DFT results

PBE0-D3(BJ)/SMD//B3LYP-D4 run on aqueous reaction H3PO4 + Si(OH)3(NHSi(OH)3) → Si(OH)3(NH2) + Si(OH)3(OP(O)(OH)2), 1 M undissociated species in pure water, implicit solvent only (remark: checked against only a few measurements) finished: Gibbs energy of reaction at 25 °C = -30.3 kJ/mol
ωB97M-V/C-PCM//B3LYP-D4 run on solution-phase reaction Si(NH₂)(NHSiH₃)₃ + H₂O → NH₃ + Si(OH)(NHSiH₃)₃ (solvent: water), 1 M undissociated species in pure water, implicit solvent only (remark: checked against only a few measurements) finished: Gibbs energy of reaction at 25 °C = -55.2 kJ/mol
r2SCAN-D4/SMD//B3LYP-D4 run on the aqueous reaction SiF3(CH2CH2SiH3) + H2O → SiH3(CH2CH3) + SiF3(OH), undissociated molecules at 1 mol/L in pure water, no explicit solvent (remark: checked against only a few measurements) finished: Gibbs energy of reaction at 25 °C = -98.2 kJ/mol
DLPNO-CCSD(T)/CBS//B3LYP-D4 plus ωB97M-V/SMD solvation run on aqueous reaction H3PO4 + Si(OSiH3)3(OP(O)(OH)2) → Si(OSiH3)2(OP(O)(OH)2)2 + SiH3(OH), 1 M undissociated species in pure water, implicit solvent only (remark: checked against only a few measurements) finished: Gibbs energy of reaction at 25 °C = -1.1 kJ/mol
DLPNO-CCSD(T)/CBS//B3LYP-D4 plus ωB97M-V/SMD solvation run on solution-phase reaction HF + SiH₂F₂ → SiHF₃ + H₂ (solvent: water), 1 M undissociated species in pure water, implicit solvent only (remark: checked against only a few measurements; the continuum hydrates HF too weakly) finished: Gibbs energy of reaction at 25 °C = -118.5 kJ/mol
LC-ωPBE-D3(BJ)/SMD//B3LYP-D4 run on aqueous reaction CH3C(O)OOH + H14Si9 (SMILES [SiH2]1[SiH]2[SiH2][SiH]3[SiH2][SiH]1[SiH2][SiH]3[SiH2]2) → CH3COOH + H14OSi9 (SMILES O1[SiH]2[SiH2][SiH]3[SiH2][SiH]1[SiH2][SiH]([SiH2]2)[SiH2]3), 1 M undissociated species in pure water, implicit solvent only (remark: checked against only a few measurements) finished: Gibbs energy of reaction at 25 °C = -466.9 kJ/mol
DLPNO-CCSD(T)/CBS//B3LYP-D4 plus ωB97M-V/SMD solvation run on the aqueous reaction CH3C(O)OOH + SiH2(OH)(SbH2) → CH3COOH + SiH2(OH)(OSbH2), undissociated molecules at 1 mol/L in pure water, no explicit solvent (remark: checked against only a few measurements) finished: Gibbs energy of reaction at 25 °C = -433.3 kJ/mol
ωB97M-V/C-PCM//B3LYP-D4 run on solution-phase reaction NH₃ + Si(OH)₃(OSiH₃) → Si(OH)₃(NH₂) + SiH₃(OH) (solvent: water), 1 M undissociated species in pure water, implicit solvent only (remark: checked against only a few measurements) finished: Gibbs energy of reaction at 25 °C = 55.4 kJ/mol
ωB97M-V/C-PCM//B3LYP-D4 run on the aqueous reaction H2O + GeHF2(SiH3) → GeHF2(OH) + SiH4, undissociated molecules at 1 mol/L in pure water, no explicit solvent (remark: checked against only a few measurements) finished: Gibbs energy of reaction at 25 °C = -31.9 kJ/mol
r2SCAN-D4/SMD//B3LYP-D4 run on HCl(aq) + Zn(OH)(OGa(OH)₂(H₂O))(H₂O)₂(aq) → Ga(OH)₃(H₂O)(aq) + ZnCl(OH)(H₂O)₂(aq), 1 M undissociated species in pure water, implicit solvent only (remark: checked against only a few measurements) finished: Gibbs energy of reaction at 25 °C = -33.8 kJ/mol
PBE0-D3(BJ)/SMD//B3LYP-D4 run on solution-phase reaction HF + Ge(OH)(GeH₃)(SiH₃)₂ → GeF(OH)(GeH₃)(SiH₃) + SiH₄ (solvent: water), 1 M undissociated species in pure water, implicit solvent only (remark: checked against only a few measurements; the continuum hydrates HF too weakly) finished: Gibbs energy of reaction at 25 °C = -41.4 kJ/mol
r2SCAN-D4/SMD//B3LYP-D4 run on solution-phase reaction HF + Si(OH)₃(SiH₂OH) → SiH₂F(OH) + SiH(OH)₃ (solvent: water), 1 M undissociated species in pure water, implicit solvent only (remark: checked against only a few measurements; the continuum hydrates HF too weakly) finished: Gibbs energy of reaction at 25 °C = -163.2 kJ/mol